First-principles data

1. Ti4GaC2Bi in P-6m2: r2SCAN meta-GGA spectral extent of optical hyperbolicity 0.00 eV, mean imaginary part of the interband dielectric function from 800 to 2500 nm 37
2. Ac2SiI2 in R-3m: r2SCAN+rVV10 electron band mass 0.46 mₑ